Relaxed structures from a DFT study of O at the Σ13 (510)[001] symmetric tilt grain boundary in bcc W

They can include metastable forms and reference structures, such as a clean host or a free molecule. Learned potentials proposed many of the starting structures, and made any amorphous part.

A periodic cell (1 O and 126 W atoms), relaxed in r2SCAN with the first 18 atoms held:
127
Lattice="4.7535 8.0794 0 -4.7535 8.0794 0 0 0 26.6364" pbc="T T T"
W -0.792 2.791 0
W -0.792 6.003 0
W 2.376 6.003 0
W -2.376 10.87 0
W 0.792 10.87 0
W 0.792 14.082 0
W -2.376 7.832 1.284
W 0.792 7.831 1.284
W 3.961 7.832 1.284
W -2.376 4.611 1.627
W 0.792 4.61 1.627
W -0.792 12.69 1.627
W -2.376 4.611 25.009
W 0.792 4.61 25.009
W -0.792 12.69 25.009
W -2.376 7.832 25.352
W 0.792 7.831 25.352
W 3.961 7.832 25.352
W 0.791 1.625 2.236
W -0.793 9.706 2.236
W 2.375 9.705 2.236
W -0.793 6.508 2.993
W 2.377 6.509 2.992
W 0.792 14.588 2.993
W -0.793 3.421 3.493
W -2.377 11.5 3.493
W 0.792 11.5 3.496
W -2.378 8.419 4.198
W 0.791 8.419 4.196
W 3.961 8.418 4.198
W -2.377 5.276 4.777
W 0.792 5.276 4.774
W -0.792 13.355 4.776
W 0.791 2.19 5.379
W -0.794 10.268 5.377
W 2.376 10.269 5.377
W -3.962 7.154 6.024
W -0.796 7.154 6.02
W 2.378 7.155 6.02
W -0.793 4.044 6.631
W 2.377 4.044 6.631
W 0.792 12.125 6.635
W 0.792 9.025 7.247
W -2.38 9.025 7.252
W 3.964 9.025 7.253
W -2.384 5.907 7.88
W 0.792 5.907 7.871
W -0.785 13.987 7.88
W 0.791 2.812 8.502
W -0.79 10.891 8.493
W 2.372 10.89 8.492
W -3.962 7.762 9.083
W -0.797 7.766 9.066
W 2.381 7.766 9.066
W -0.813 4.664 9.728
W 2.397 4.664 9.727
W 0.792 12.744 9.781
W -0.794 1.584 10.305
W -2.376 9.662 10.305
W 0.792 9.662 10.306
W 0.792 6.48 10.934
W -2.374 6.47 11.006
W -0.795 14.55 11.006
W 0.794 3.526 11.682
W -0.792 11.559 11.664
W 2.378 11.558 11.663
W -3.963 8.325 12.026
W -0.812 8.34 12.019
W 2.391 8.34 12.019
O 0.792 5.394 12.6
W -0.788 2.103 13.324
W -2.378 10.182 13.324
W 0.793 10.176 13.318
W 0.793 13.506 13.323
W -1.052 5.34 13.545
W 2.636 5.339 13.544
W -3.956 8.324 14.601
W -0.778 8.318 14.599
W 2.373 8.318 14.6
W 0.796 3.434 15.041
W -0.774 11.536 14.989
W 2.365 11.537 14.988
W -2.386 6.468 15.641
W -0.773 14.547 15.639
W 0.797 6.465 15.67
W -0.787 1.56 16.339
W -2.376 9.639 16.339
W 0.795 9.64 16.34
W -0.795 4.652 16.87
W 2.386 4.653 16.87
W 0.795 12.728 16.873
W -3.958 7.743 17.564
W -0.786 7.748 17.559
W 2.377 7.748 17.559
W 0.794 2.797 18.146
W -0.79 10.874 18.142
W 2.379 10.874 18.141
W -2.373 5.891 18.757
W 0.795 5.887 18.755
W -0.79 13.97 18.757
W -2.374 9.009 19.387
W 0.795 9.009 19.386
W 3.964 9.009 19.387
W -0.79 4.032 20.004
W -2.375 12.112 20.004
W 0.794 12.112 20.001
W -3.96 7.14 20.614
W -0.791 7.141 20.614
W 2.379 7.141 20.614
W 0.793 2.178 21.259
W -0.791 10.259 21.26
W 2.377 10.259 21.26
W -2.375 5.267 21.861
W 0.794 5.266 21.86
W -0.79 13.347 21.861
W -2.375 8.411 22.439
W 0.794 8.409 22.439
W 3.963 8.41 22.439
W -0.791 3.415 23.143
W -2.375 11.495 23.143
W 0.794 11.494 23.143
W -0.79 6.504 23.644
W 2.378 6.505 23.644
W 0.794 14.584 23.643
W 0.791 1.623 24.398
W -0.793 9.702 24.399
W 2.376 9.702 24.398

A periodic cell (1 O and 125 W atoms), relaxed in r2SCAN with the first 18 atoms held:
126
Lattice="4.7535 8.0794 0 -4.7535 8.0794 0 0 0 26.6364" pbc="T T T"
W -0.792 2.791 0
W -0.792 6.003 0
W 2.376 6.003 0
W -2.376 10.87 0
W 0.792 10.87 0
W 0.792 14.082 0
W -2.376 7.832 1.284
W 0.792 7.831 1.284
W 3.961 7.832 1.284
W -2.376 4.611 1.627
W 0.792 4.61 1.627
W -0.792 12.69 1.627
W -2.376 4.611 25.009
W 0.792 4.61 25.009
W -0.792 12.69 25.009
W -2.376 7.832 25.352
W 0.792 7.831 25.352
W 3.961 7.832 25.352
W 0.79 1.628 2.258
W -0.794 9.708 2.263
W 2.376 9.708 2.263
W -0.793 6.518 3.011
W 2.375 6.518 3.01
W 0.791 14.598 3.016
W -0.793 3.433 3.524
W -2.377 11.513 3.523
W 0.792 11.511 3.52
W -2.378 8.432 4.224
W 0.791 8.43 4.226
W 3.96 8.432 4.224
W -2.378 5.295 4.81
W 0.792 5.295 4.811
W -0.792 13.374 4.811
W 0.791 2.211 5.413
W -0.793 10.29 5.417
W 2.374 10.29 5.418
W -3.962 7.177 6.076
W -0.792 7.173 6.062
W 2.375 7.172 6.062
W -0.792 4.07 6.687
W 2.374 4.07 6.687
W 0.791 12.152 6.677
W -2.38 9.05 7.293
W 0.791 9.047 7.29
W 3.962 9.049 7.293
W -2.379 5.935 7.941
W 0.791 5.936 7.946
W -0.791 14.014 7.942
W 0.791 2.846 8.548
W -0.799 10.928 8.548
W 2.381 10.928 8.548
W -0.801 7.786 9.123
W 2.383 7.786 9.123
W -3.963 7.813 9.168
W -0.806 4.72 9.847
W 2.389 4.721 9.847
W 0.791 12.792 9.822
W 0.79 9.7 10.32
W -0.765 1.609 10.359
W -2.408 9.691 10.358
W 0.79 6.483 11.083
W -2.441 6.573 11.114
W -0.73 14.653 11.117
W 0.792 3.488 11.684
W -0.79 11.604 11.712
W 2.374 11.603 11.711
W -0.786 8.366 12.019
W 2.362 8.366 12.02
O -3.96 6.999 12.514
W -0.775 2.059 13.275
W -0.784 5.298 13.324
W 2.368 5.299 13.327
W -2.393 10.141 13.276
W 0.793 10.151 13.318
W 0.792 13.271 13.479
W -3.96 8.181 14.294
W -0.787 8.29 14.571
W 2.381 8.291 14.572
W 0.795 3.401 14.919
W -0.808 11.477 14.957
W 2.398 11.476 14.957
W 0.796 6.414 15.544
W -2.372 6.418 15.558
W -0.789 14.498 15.559
W -0.76 1.5 16.261
W -2.405 9.578 16.259
W 0.795 9.604 16.308
W -0.783 4.611 16.806
W 2.371 4.61 16.807
W 0.794 12.692 16.81
W -3.959 7.707 17.447
W -0.793 7.707 17.502
W 2.382 7.706 17.503
W 0.794 2.756 18.083
W -0.795 10.842 18.092
W 2.382 10.842 18.092
W -2.375 5.857 18.697
W 0.795 5.859 18.698
W -0.789 13.937 18.697
W -2.377 8.979 19.333
W 0.794 8.979 19.345
W 3.966 8.979 19.334
W -0.79 4.008 19.956
W -2.376 12.087 19.956
W 0.794 12.085 19.96
W -3.96 7.117 20.559
W -0.791 7.117 20.574
W 2.378 7.117 20.574
W 0.793 2.158 21.221
W -0.793 10.239 21.221
W 2.378 10.239 21.221
W -2.376 5.252 21.829
W 0.794 5.252 21.828
W -0.791 13.332 21.829
W -2.377 8.394 22.409
W 0.792 8.393 22.411
W 3.963 8.394 22.41
W -0.791 3.407 23.116
W -2.376 11.487 23.117
W 0.793 11.486 23.12
W -0.791 6.496 23.628
W 2.378 6.496 23.628
W 0.793 14.578 23.623
W 0.791 1.617 24.376
W -0.794 9.696 24.373
W 2.376 9.697 24.374

A periodic cell (1 O and 126 W atoms), relaxed in r2SCAN with the first 18 atoms held:
127
Lattice="4.7535 8.0794 0 -4.7535 8.0794 0 0 0 26.6364" pbc="T T T"
W -0.792 2.791 0
W -0.792 6.003 0
W 2.376 6.003 0
W -2.376 10.87 0
W 0.792 10.87 0
W 0.792 14.082 0
W -2.376 7.832 1.284
W 0.792 7.831 1.284
W 3.961 7.832 1.284
W -2.376 4.611 1.627
W 0.792 4.61 1.627
W -0.792 12.69 1.627
W -2.376 4.611 25.009
W 0.792 4.61 25.009
W -0.792 12.69 25.009
W -2.376 7.832 25.352
W 0.792 7.831 25.352
W 3.961 7.832 25.352
W 0.791 1.621 2.243
W -0.794 9.701 2.241
W 2.375 9.7 2.241
W -0.793 6.499 2.995
W 2.376 6.499 2.995
W 0.792 14.58 2.995
W -0.793 3.41 3.498
W -2.378 11.489 3.498
W 0.791 11.489 3.497
W -2.378 8.4 4.202
W 0.791 8.401 4.203
W 3.961 8.4 4.202
W -2.377 5.258 4.783
W 0.792 5.259 4.784
W -0.793 13.338 4.782
W 0.79 2.167 5.384
W -0.794 10.246 5.382
W 2.376 10.246 5.382
W -3.963 7.125 6.03
W -0.794 7.127 6.029
W 2.375 7.127 6.03
W -0.793 4.019 6.642
W -2.378 12.098 6.641
W 0.791 12.092 6.635
W -2.378 8.993 7.257
W 0.792 8.99 7.257
W 3.961 8.992 7.257
W -2.377 5.87 7.896
W 0.791 5.873 7.896
W -0.793 13.95 7.896
W 0.79 2.781 8.506
W -0.796 10.854 8.5
W 2.377 10.853 8.5
W -3.963 7.719 9.083
W -0.796 7.719 9.089
W 2.377 7.719 9.09
W -0.787 4.63 9.777
W 2.37 4.631 9.777
W 0.791 12.699 9.758
W -0.783 1.532 10.309
W -2.389 9.612 10.309
W 0.791 9.61 10.296
W -2.379 6.422 11.022
W 0.79 6.44 11.04
W -0.792 14.502 11.021
W -0.804 11.49 11.627
W 2.389 11.489 11.628
W 0.791 3.473 11.681
W -3.965 8.328 12.015
W -0.807 8.291 12.041
W 2.383 8.288 12.043
W 0.792 13.235 12.93
W -0.802 2.091 13.309
W -0.774 5.302 13.32
W 2.358 5.307 13.331
W 0.793 10.134 13.303
W -2.366 10.172 13.309
O 0.796 14.738 14.229
W -0.795 8.353 14.614
W 2.388 8.354 14.616
W -3.957 8.597 14.686
W 0.796 3.54 14.936
W -0.775 11.588 14.934
W 2.368 11.59 14.933
W -2.391 6.491 15.616
W 0.798 6.496 15.586
W -0.766 14.57 15.618
W 0.794 9.68 16.331
W -0.811 1.633 16.357
W -2.353 9.712 16.357
W -0.794 4.688 16.837
W 2.383 4.688 16.838
W 0.795 12.741 16.898
W -3.958 7.776 17.558
W -0.784 7.771 17.552
W 2.374 7.771 17.552
W 0.794 2.841 18.14
W -0.784 10.917 18.14
W 2.372 10.917 18.14
W -2.369 5.926 18.74
W 0.795 5.917 18.729
W -0.793 14.005 18.741
W -2.373 9.041 19.381
W 0.795 9.037 19.38
W 3.962 9.041 19.381
W -0.79 4.064 19.995
W 2.379 4.064 19.995
W 0.794 12.14 20.001
W -3.959 7.166 20.606
W -0.789 7.165 20.606
W 2.376 7.165 20.606
W 0.793 2.202 21.254
W -0.792 10.281 21.253
W 2.377 10.281 21.253
W -2.374 5.288 21.854
W 0.794 5.288 21.851
W -0.791 13.367 21.855
W -2.375 8.427 22.434
W 0.794 8.427 22.433
W 3.962 8.428 22.434
W -0.791 3.427 23.137
W -2.375 11.507 23.137
W 0.794 11.508 23.14
W -0.79 6.515 23.64
W 2.377 6.515 23.64
W 0.793 14.595 23.639
W 0.791 1.628 24.397
W -0.793 9.707 24.397
W 2.375 9.707 24.396

A periodic cell (1 O and 126 W atoms), relaxed in r2SCAN with the first 18 atoms held:
127
Lattice="4.7535 8.0794 0 -4.7535 8.0794 0 0 0 26.6364" pbc="T T T"
W -0.792 2.791 0
W -0.792 6.003 0
W 2.376 6.003 0
W -2.376 10.87 0
W 0.792 10.87 0
W 0.792 14.082 0
W -2.376 7.832 1.284
W 0.792 7.831 1.284
W 3.961 7.832 1.284
W -2.376 4.611 1.627
W 0.792 4.61 1.627
W -0.792 12.69 1.627
W -2.376 4.611 25.009
W 0.792 4.61 25.009
W -0.792 12.69 25.009
W -2.376 7.832 25.352
W 0.792 7.831 25.352
W 3.961 7.832 25.352
W 0.791 1.624 2.247
W -0.794 9.704 2.246
W 2.375 9.704 2.246
W -0.793 6.507 3
W 2.376 6.507 3
W 0.792 14.586 2.999
W -0.793 3.419 3.505
W -2.378 11.498 3.505
W 0.792 11.498 3.504
W -2.377 8.412 4.209
W 0.792 8.412 4.208
W 3.96 8.413 4.209
W -2.378 5.273 4.791
W 0.792 5.271 4.793
W -0.792 13.353 4.791
W 0.791 2.183 5.389
W -0.794 10.263 5.392
W 2.375 10.264 5.392
W -3.963 7.145 6.039
W -0.793 7.145 6.041
W 2.375 7.145 6.041
W -0.793 4.04 6.653
W 2.376 4.04 6.653
W 0.791 12.122 6.651
W -2.378 9.015 7.266
W 0.791 9.015 7.265
W 3.961 9.015 7.266
W -2.376 5.896 7.913
W 0.792 5.898 7.917
W -0.795 13.976 7.913
W 0.791 2.811 8.502
W -0.793 10.886 8.511
W 2.375 10.886 8.511
W -3.963 7.748 9.096
W -0.786 7.742 9.101
W 2.368 7.742 9.102
W -0.789 4.663 9.811
W 2.373 4.663 9.811
W 0.792 12.74 9.799
W -0.793 1.571 10.306
W -2.379 9.65 10.306
W 0.791 9.653 10.303
W 0.792 6.447 11.085
W -2.373 6.463 11.059
W -0.798 14.543 11.059
W 0.793 3.434 11.646
W -0.78 11.546 11.675
W 2.365 11.546 11.676
W -3.965 8.328 12.035
W -0.834 8.384 12.021
W 2.411 8.385 12.02
W -0.779 2.103 13.318
W -0.956 5.263 13.324
W 2.535 5.258 13.316
O 0.79 6.281 13.317
W -2.39 10.18 13.318
W 0.792 10.166 13.318
W 0.79 13.456 13.321
W -3.957 8.328 14.602
W -0.827 8.385 14.615
W 2.419 8.385 14.615
W 0.795 3.433 14.99
W -0.778 11.545 14.961
W 2.368 11.544 14.961
W 0.797 6.447 15.55
W -2.368 6.463 15.576
W -0.792 14.544 15.576
W -0.79 1.57 16.33
W -2.374 9.649 16.33
W 0.795 9.652 16.333
W -0.787 4.663 16.825
W 2.375 4.663 16.825
W 0.794 12.74 16.837
W -3.959 7.747 17.54
W -0.783 7.742 17.535
W 2.372 7.741 17.535
W 0.793 2.811 18.133
W -0.79 10.886 18.125
W 2.377 10.886 18.125
W -2.372 5.896 18.723
W 0.795 5.897 18.719
W -0.792 13.975 18.723
W -2.376 9.014 19.37
W 0.794 9.015 19.371
W 3.964 9.014 19.369
W -0.79 4.039 19.983
W -2.376 12.119 19.983
W 0.794 12.121 19.985
W -3.96 7.145 20.598
W -0.791 7.144 20.595
W 2.378 7.144 20.595
W 0.792 2.183 21.247
W -0.792 10.263 21.244
W 2.377 10.264 21.244
W -2.376 5.273 21.846
W 0.794 5.27 21.843
W -0.79 13.352 21.846
W -2.376 8.413 22.427
W 0.793 8.412 22.427
W 3.962 8.413 22.427
W -0.791 3.418 23.132
W -2.375 11.498 23.132
W 0.794 11.498 23.132
W -0.791 6.507 23.636
W 2.377 6.507 23.636
W 0.793 14.586 23.637
W 0.791 1.623 24.391
W -0.793 9.703 24.391
W 2.376 9.703 24.39

A periodic cell (1 O and 126 W atoms), relaxed in r2SCAN with the first 18 atoms held:
127
Lattice="4.7535 8.0794 0 -4.7535 8.0794 0 0 0 26.6364" pbc="T T T"
W -0.792 2.791 0
W -0.792 6.003 0
W 2.376 6.003 0
W -2.376 10.87 0
W 0.792 10.87 0
W 0.792 14.082 0
W -2.376 7.832 1.284
W 0.792 7.831 1.284
W 3.961 7.832 1.284
W -2.376 4.611 1.627
W 0.792 4.61 1.627
W -0.792 12.69 1.627
W -2.376 4.611 25.009
W 0.792 4.61 25.009
W -0.792 12.69 25.009
W -2.376 7.832 25.352
W 0.792 7.831 25.352
W 3.961 7.832 25.352
W 0.791 1.625 2.238
W -0.793 9.704 2.238
W 2.375 9.704 2.238
W -0.792 6.506 2.993
W 2.377 6.507 2.993
W 0.792 14.586 2.993
W -0.793 3.419 3.495
W -2.377 11.498 3.495
W 0.792 11.498 3.496
W -2.377 8.414 4.198
W 0.792 8.413 4.199
W 3.962 8.415 4.198
W -2.377 5.272 4.779
W 0.792 5.269 4.773
W -0.791 13.351 4.778
W 0.791 2.183 5.375
W -0.792 10.264 5.378
W 2.376 10.264 5.378
W -3.961 7.146 6.024
W -0.793 7.148 6.023
W 2.377 7.148 6.022
W -0.792 4.041 6.636
W 2.377 4.041 6.636
W 0.792 12.118 6.64
W 0.793 9.018 7.248
W -2.378 9.017 7.251
W 3.963 9.018 7.25
W -2.379 5.895 7.886
W 0.793 5.894 7.865
W -0.789 13.975 7.886
W 0.793 2.802 8.486
W -0.791 10.888 8.498
W 2.376 10.888 8.499
W -3.961 7.748 9.076
W -0.794 7.758 9.071
W 2.378 7.759 9.071
W -0.793 4.659 9.782
W 2.38 4.659 9.782
W 0.793 12.736 9.788
W -0.789 1.57 10.292
W -2.379 9.649 10.292
W 0.793 9.678 10.292
W 0.794 6.521 10.918
W -2.386 6.472 11.001
W -0.78 14.551 11.001
W 0.794 3.46 11.591
W -0.793 11.557 11.681
W 2.381 11.558 11.68
W -3.963 8.335 12.028
W -0.787 8.323 12.016
W 2.371 8.323 12.016
W -0.81 2.055 13.318
O 0.788 4.643 13.316
W -0.895 5.787 13.324
W 2.474 5.784 13.322
W -2.358 10.136 13.317
W 0.793 10.158 13.318
W 0.791 13.356 13.319
W -3.96 8.337 14.606
W -0.786 8.325 14.621
W 2.371 8.324 14.62
W 0.794 3.462 15.044
W -0.793 11.559 14.954
W 2.382 11.559 14.955
W -2.385 6.475 15.637
W -0.778 14.555 15.636
W 0.795 6.525 15.718
W -0.788 1.571 16.343
W -2.379 9.651 16.344
W 0.794 9.68 16.345
W 0.793 12.738 16.847
W -0.793 4.66 16.853
W 2.379 4.661 16.853
W -3.96 7.749 17.561
W -0.793 7.76 17.566
W 2.379 7.761 17.566
W 0.793 2.805 18.149
W -0.791 10.89 18.137
W 2.377 10.89 18.137
W -0.787 13.976 18.75
W -2.378 5.896 18.75
W 0.794 5.896 18.771
W -2.378 9.019 19.385
W 0.793 9.019 19.388
W 3.964 9.019 19.385
W -0.791 4.042 20
W 2.378 4.042 20
W 0.793 12.119 19.997
W -3.961 7.146 20.612
W -0.792 7.149 20.614
W 2.378 7.149 20.614
W 0.792 2.184 21.261
W -0.792 10.265 21.258
W 2.376 10.265 21.258
W -2.377 5.272 21.858
W 0.793 5.27 21.863
W -0.791 13.351 21.858
W -2.377 8.415 22.438
W 0.793 8.414 22.437
W 3.962 8.415 22.438
W -0.791 3.419 23.141
W -2.376 11.498 23.141
W 0.793 11.498 23.141
W -0.792 6.507 23.643
W 2.378 6.507 23.643
W 0.793 14.586 23.643
W 0.791 1.624 24.399
W -0.794 9.703 24.399
W 2.375 9.703 24.399

A periodic cell (1 O and 126 W atoms), relaxed in r2SCAN with the first 18 atoms held:
127
Lattice="4.7535 8.0794 0 -4.7535 8.0794 0 0 0 26.6364" pbc="T T T"
W -0.792 2.791 0
W -0.792 6.003 0
W 2.376 6.003 0
W -2.376 10.87 0
W 0.792 10.87 0
W 0.792 14.082 0
W -2.376 7.832 1.284
W 0.792 7.831 1.284
W 3.961 7.832 1.284
W -2.376 4.611 1.627
W 0.792 4.61 1.627
W -0.792 12.69 1.627
W -2.376 4.611 25.009
W 0.792 4.61 25.009
W -0.792 12.69 25.009
W -2.376 7.832 25.352
W 0.792 7.831 25.352
W 3.961 7.832 25.352
W 0.79 1.629 2.24
W -0.794 9.708 2.24
W 2.375 9.708 2.241
W -0.792 6.515 2.996
W 2.375 6.515 2.996
W 0.791 14.595 2.997
W -0.794 3.428 3.499
W -2.377 11.507 3.499
W 0.791 11.508 3.497
W -2.377 8.427 4.202
W 0.791 8.427 4.203
W 3.96 8.428 4.202
W -2.376 5.288 4.782
W 0.792 5.288 4.786
W -0.794 13.368 4.782
W 0.79 2.202 5.382
W -0.794 10.281 5.383
W 2.375 10.281 5.383
W -3.963 7.166 6.03
W -0.792 7.166 6.03
W 2.374 7.165 6.03
W -0.793 4.065 6.641
W 2.375 4.064 6.641
W 0.791 12.141 6.635
W -2.377 9.042 7.255
W 0.791 9.037 7.256
W 3.959 9.042 7.254
W -2.373 5.927 7.895
W 0.791 5.917 7.907
W -0.797 14.006 7.896
W 0.79 2.84 8.495
W -0.787 10.916 8.495
W 2.368 10.917 8.496
W -3.963 7.777 9.078
W -0.788 7.771 9.084
W 2.37 7.771 9.085
W 0.791 12.741 9.737
W -0.797 4.688 9.798
W 2.38 4.688 9.798
W -0.816 1.633 10.28
W -2.357 9.714 10.279
W 0.79 9.68 10.306
W -2.398 6.49 11.017
W 0.792 6.495 11.048
W -0.772 14.569 11.018
W 0.792 3.543 11.702
W -0.779 11.59 11.703
W 2.364 11.59 11.703
W -3.963 8.597 11.949
W -0.803 8.353 12.02
W 2.379 8.351 12.021
O 0.791 14.738 12.406
W -0.802 2.092 13.326
W -0.774 5.303 13.317
W 2.357 5.303 13.323
W 0.793 10.133 13.332
W -2.366 10.171 13.326
W 0.791 13.233 13.705
W -3.959 8.326 14.619
W -0.797 8.29 14.593
W 2.392 8.292 14.595
W 0.795 3.47 14.956
W -0.801 11.487 15.009
W 2.392 11.489 15.008
W -2.374 6.422 15.612
W 0.798 6.44 15.594
W -0.787 14.501 15.614
W -0.779 1.532 16.327
W -2.385 9.609 16.327
W 0.795 9.609 16.341
W -0.784 4.63 16.858
W 2.373 4.629 16.859
W 0.795 12.698 16.878
W -0.791 7.718 17.547
W 2.382 7.718 17.547
W -3.959 7.718 17.552
W 0.794 2.78 18.13
W -0.793 10.853 18.136
W 2.38 10.853 18.136
W -2.373 5.869 18.74
W 0.795 5.872 18.739
W -0.79 13.949 18.74
W -2.374 8.991 19.378
W 0.795 8.989 19.379
W 3.964 8.991 19.379
W -0.79 4.018 19.994
W -2.375 12.097 19.995
W 0.794 12.092 20.001
W -3.96 7.124 20.606
W -0.791 7.127 20.607
W 2.378 7.126 20.607
W 0.792 2.167 21.252
W -0.792 10.246 21.255
W 2.378 10.246 21.255
W -2.374 5.258 21.854
W 0.794 5.258 21.853
W -0.791 13.337 21.854
W -2.376 8.4 22.434
W 0.793 8.401 22.433
W 3.963 8.4 22.434
W -0.791 3.409 23.139
W -2.376 11.489 23.139
W 0.794 11.489 23.139
W -0.791 6.499 23.641
W 2.378 6.499 23.641
W 0.794 14.579 23.641
W 0.792 1.62 24.394
W -0.793 9.699 24.395
W 2.376 9.7 24.396

A periodic cell (1 O and 126 W atoms), relaxed in r2SCAN with the first 18 atoms held:
127
Lattice="4.7535 8.0794 0 -4.7535 8.0794 0 0 0 26.6364" pbc="T T T"
W -0.792 2.791 0
W -0.792 6.003 0
W 2.376 6.003 0
W -2.376 10.87 0
W 0.792 10.87 0
W 0.792 14.082 0
W -2.376 7.832 1.284
W 0.792 7.831 1.284
W 3.961 7.832 1.284
W -2.376 4.611 1.627
W 0.792 4.61 1.627
W -0.792 12.69 1.627
W -2.376 4.611 25.009
W 0.792 4.61 25.009
W -0.792 12.69 25.009
W -2.376 7.832 25.352
W 0.792 7.831 25.352
W 3.961 7.832 25.352
W 0.791 1.628 2.241
W -0.794 9.708 2.24
W 2.375 9.708 2.24
W -0.793 6.515 2.997
W 2.377 6.515 2.996
W 0.791 14.594 2.996
W -0.793 3.428 3.497
W -2.378 11.507 3.499
W 0.792 11.507 3.499
W -2.377 8.428 4.202
W 0.792 8.427 4.202
W 3.961 8.427 4.203
W -2.378 5.288 4.782
W 0.793 5.288 4.782
W -0.792 13.368 4.786
W 0.791 2.201 5.383
W -0.794 10.281 5.382
W 2.376 10.281 5.383
W -3.964 7.165 6.03
W -0.793 7.166 6.03
W 2.377 7.166 6.03
W -0.793 4.061 6.635
W 2.376 4.065 6.641
W 0.792 12.143 6.641
W -2.379 9.041 7.254
W 0.793 9.041 7.255
W 3.961 9.037 7.256
W -2.381 5.926 7.895
W 0.797 5.926 7.895
W -0.793 13.996 7.906
W 0.784 2.837 8.496
W -0.793 10.919 8.495
W 2.383 10.916 8.495
W -3.967 7.771 9.085
W -0.793 7.776 9.078
W 2.381 7.771 9.084
W -0.793 4.661 9.737
W 2.372 4.687 9.798
W 0.796 12.767 9.798
W -0.793 1.601 10.306
W -2.399 9.712 10.28
W 0.813 9.713 10.279
W -2.356 6.489 11.018
W 0.772 6.489 11.017
W -0.792 14.574 11.047
W 0.78 3.511 11.703
W -0.792 11.622 11.702
W 2.39 11.59 11.703
W -0.793 8.597 11.95
W -3.958 8.351 12.021
W 2.367 8.352 12.02
O -0.793 6.659 12.406
W -0.792 2.053 13.333
W 2.395 5.302 13.317
W -2.387 10.171 13.326
W 0.803 10.171 13.326
W 0.773 13.383 13.322
W -0.793 5.154 13.704
W -3.946 8.291 14.595
W -0.79 8.326 14.62
W 2.371 8.29 14.593
W 0.807 3.409 15.008
W -0.79 11.549 14.956
W 2.368 11.487 15.009
W -2.371 6.422 15.613
W 0.795 6.422 15.612
W -0.787 14.519 15.594
W -0.79 1.529 16.341
W -2.364 9.611 16.327
W 0.784 9.61 16.327
W -0.79 4.618 16.877
W 2.384 4.63 16.858
W 0.789 12.709 16.858
W -3.957 7.718 17.547
W 2.377 7.718 17.547
W -0.79 7.718 17.552
W 0.795 2.774 18.136
W -0.791 10.86 18.13
W 2.376 10.853 18.136
W -2.375 5.87 18.74
W 0.795 5.869 18.74
W -0.789 13.951 18.739
W -2.374 8.991 19.379
W 0.794 8.992 19.378
W 3.963 8.989 19.379
W -0.791 4.013 20.001
W -2.375 12.098 19.994
W 0.793 12.097 19.995
W -3.96 7.127 20.607
W -0.791 7.124 20.606
W 2.378 7.127 20.607
W 0.793 2.167 21.255
W -0.792 10.246 21.252
W 2.377 10.246 21.254
W -2.375 5.258 21.854
W 0.794 5.258 21.854
W -0.79 13.337 21.853
W -2.375 8.4 22.434
W 0.793 8.4 22.434
W 3.962 8.401 22.433
W -0.791 3.409 23.139
W -2.375 11.489 23.139
W 0.793 11.489 23.139
W -0.791 6.5 23.641
W 2.378 6.499 23.641
W 0.794 14.579 23.641
W 0.791 1.62 24.396
W -0.793 9.7 24.394
W 2.376 9.699 24.395

A slab (1 O and 126 W atoms), relaxed in r2SCAN with the first 18 atoms held:
127
Lattice="4.7535 8.0794 0 -4.7535 8.0794 0 0 0 38.36" pbc="T T F"
W -2.377 4.613 16.933
W 0.791 4.613 16.933
W -0.793 12.692 16.933
W -2.377 7.829 17.267
W 0.791 7.829 17.267
W 3.96 7.829 17.267
W -0.793 2.79 18.548
W -2.377 10.868 18.548
W 0.791 10.869 18.548
W -0.793 6.005 18.559
W 2.375 6.005 18.559
W 0.791 14.084 18.559
W -2.377 7.837 19.839
W 0.791 7.836 19.839
W 3.96 7.837 19.839
W -2.377 4.613 20.189
W 0.791 4.613 20.189
W -0.793 12.692 20.189
O -0.792 3.635 5.649
W -3.933 8.293 6.521
W -0.793 8.301 6.519
W 2.347 8.293 6.521
W 0.615 3.459 6.962
W 2.555 11.539 6.962
W -0.794 11.519 7.116
W -0.793 14.644 7.531
W -2.387 6.544 7.561
W 0.801 6.545 7.561
W -2.375 9.648 8.123
W 0.79 9.648 8.123
W -0.793 1.532 8.167
W -0.793 4.66 8.811
W 2.385 4.651 8.754
W 0.783 12.73 8.754
W -3.949 7.743 9.435
W -0.793 7.75 9.436
W 2.363 7.743 9.435
W 0.796 2.792 10.049
W 2.371 10.871 10.049
W -0.793 10.872 10.064
W -2.385 5.893 10.668
W 0.799 5.893 10.668
W -0.793 13.966 10.653
W -2.374 9.017 11.257
W 0.788 9.017 11.257
W 3.961 9.007 11.259
W -0.793 4.031 11.901
W -2.376 12.114 11.9
W 0.79 12.114 11.9
W -3.964 7.149 12.511
W -0.793 7.148 12.512
W 2.378 7.149 12.511
W 0.791 2.183 13.162
W -0.793 10.262 13.169
W 2.376 10.262 13.162
W -2.377 5.271 13.765
W 0.791 5.271 13.765
W -0.793 13.352 13.76
W -2.378 8.415 14.334
W 0.792 8.414 14.335
W 3.96 8.415 14.337
W -0.793 3.42 15.049
W -2.377 11.499 15.049
W 0.791 11.499 15.049
W -0.793 6.505 15.552
W 2.375 6.505 15.552
W 0.792 14.584 15.552
W 0.792 1.624 16.306
W -0.793 9.704 16.31
W 2.376 9.703 16.306
W 0.792 1.625 20.809
W -0.793 9.704 20.809
W 2.376 9.705 20.811
W -0.793 6.516 21.56
W 2.376 6.516 21.559
W 0.791 14.595 21.561
W -0.793 3.426 22.066
W -2.378 11.504 22.067
W 0.792 11.505 22.065
W -2.377 8.417 22.772
W 0.792 8.419 22.773
W 3.961 8.418 22.771
W -2.377 5.28 23.35
W 0.791 5.279 23.35
W -0.793 13.358 23.351
W 0.793 2.189 23.958
W -0.794 10.268 23.958
W 2.376 10.268 23.961
W -3.962 7.156 24.612
W -0.792 7.156 24.61
W 2.376 7.155 24.604
W -0.792 4.041 25.206
W 2.376 4.04 25.207
W 0.791 12.12 25.204
W -2.378 9.021 25.84
W 0.793 9.021 25.842
W 3.96 9.021 25.84
W -2.378 5.912 26.463
W 0.79 5.906 26.458
W -0.79 13.985 26.459
W 0.788 2.794 27.083
W -0.79 10.876 27.084
W 2.375 10.888 27.088
W -3.961 7.765 27.707
W -0.793 7.767 27.703
W 2.379 7.774 27.688
W -0.799 4.67 28.302
W 2.376 4.655 28.299
W 0.797 12.748 28.296
W -0.812 1.54 28.93
W -2.375 9.618 28.94
W 0.807 9.623 28.934
W -2.379 6.521 29.616
W 0.81 6.545 29.565
W -0.801 14.619 29.581
W 0.758 3.413 30.171
W -0.766 11.508 30.182
W 2.373 11.525 30.249
W -3.974 8.425 30.812
W -0.778 8.411 30.81
W 2.379 8.452 30.84
W 2.317 5.04 31.338
W -0.602 5.409 31.275
W 0.658 13.47 31.262
W -0.788 2.093 31.86
W 0.774 10.165 31.86
W -2.36 10.325 31.854
